Simulation summary

formula & symmetry & method & calculated least direct gap [eV] & calculated band gap with spin-orbit coupling [eV] \\
\hline
Bi$_2$AsS$_2$ & C2/m, no. 12 & HSE06 hybrid DFT & 0.63 & 0.07 \\